Task: estimate the HSE06 result for LuBiMoO6 (Pca21).
Answer: calculated smallest valence-to-conduction band separation at the same k-point 3.56 eV and calculated electronic band gap Eg with SOC included 3.45 eV

Task: estimate the HSE06 result for Y2Br3Cl3 (R3).
Answer: calculated smallest valence-to-conduction band separation at the same k-point 5.54 eV

Q: What does r2SCAN+rVV10 give for Cu2BaO2 (No. 141)?
A: The calculated smallest valence-to-conduction band separation at the same k-point is 1.56 eV.

Q: What does HSE06+D3 give for ZrPoTe2Cl6 (P2)?
A: The calculated smallest valence-to-conduction band separation at the same k-point is 2.10 eV, the D_calc is 4.36 g cm⁻³ and the E_compound − E_competing phases is 45 meV/atom.

Q: What does HSE06 give for SnRbF3 (No. 59)?
A: The calculated smallest valence-to-conduction band separation at the same k-point is 4.72 eV.

Task: estimate the HSE06 result for Sc2Pb2O5 (No. 55).
Answer: calculated smallest valence-to-conduction band separation at the same k-point 2.55 eV

Task: estimate the HSE06 result for Ag3CsS2 (No. 12).
Answer: calculated smallest valence-to-conduction band separation at the same k-point 1.32 eV

Q: What does r2SCAN+rVV10 give for CuAuBr4 (P42/m)?
A: The calculated smallest valence-to-conduction band separation at the same k-point is 0.59 eV.

Q: What does r2SCAN+rVV10 give for ordered Mg0.5Cd0.5SiAs2 (No. 82)?
A: The calculated smallest valence-to-conduction band separation at the same k-point is 1.54 eV.

Task: estimate the HSE06+D3 result for Na2O (Fm-3m).
Answer: calculated smallest valence-to-conduction band separation at the same k-point 3.81 eV, D_calc 2.65 g cm⁻³ and E_compound − E_competing phases -461 meV/atom
In the lab, Na2O (Fm-3m) shows a density of 2.395 g/cm³.

Q: What does HSE06 give for HgCdS2 (Ibam)?
A: The calculated smallest valence-to-conduction band separation at the same k-point is 3.13 eV.

Task: estimate the HSE06 result for Cs3BO3 (cesium orthoborate) (No. 55).
Answer: calculated smallest valence-to-conduction band separation at the same k-point 4.03 eV

Q: What does HSE06 give for PbCs2I2F2 (No. 139)?
A: The calculated smallest valence-to-conduction band separation at the same k-point is 3.84 eV.

Task: estimate the HSE06+D3 result for ordered In0.75Ga0.25Te (No. 156).
Answer: calculated smallest valence-to-conduction band separation at the same k-point 0.64 eV and D_calc 5.97 g cm⁻³

Task: estimate the HSE06 result for Tl2TeO3 (thallium tellurite) (No. 8).
Answer: calculated smallest valence-to-conduction band separation at the same k-point 3.07 eV

Task: estimate the r2SCAN+rVV10 result for SbPO4 (antimony phosphate) (No. 11).
Answer: calculated smallest valence-to-conduction band separation at the same k-point 5.00 eV

Task: estimate the HSE06 result for Cs3Ge2Cl7 (No. 139).
Answer: calculated smallest valence-to-conduction band separation at the same k-point 1.82 eV

Q: What does r2SCAN give for GeTe (germanium telluride) (No. 186)?
A: The calculated smallest valence-to-conduction band separation at the same k-point is 1.75 eV.

Task: estimate the HSE06 result for K3As (potassium arsenide) (No. 194).
Answer: calculated smallest valence-to-conduction band separation at the same k-point 0.78 eV

Q: What does HSE06 give for Cd2SrSbP (No. 11)?
A: The calculated smallest valence-to-conduction band separation at the same k-point is 0.68 eV.

Q: What does HSE06 give for KH2Cl3 (P21)?
A: The calculated smallest valence-to-conduction band separation at the same k-point is 7.18 eV.

Task: estimate the HSE06+D3 result for BrCl (bromine monochloride) (No. 144).
Answer: calculated smallest valence-to-conduction band separation at the same k-point 2.91 eV, D_calc 3.15 g cm⁻³ and E_compound − E_competing phases 15 meV/atom

Q: What does HSE06 give for InCaSbTe (No. 156)?
A: The calculated smallest valence-to-conduction band separation at the same k-point is 1.12 eV.

Q: What does rev-vdW-DF2 give for ZrLu2O4I2 (No. 139)?
A: The calculated smallest valence-to-conduction band separation at the same k-point is 2.70 eV.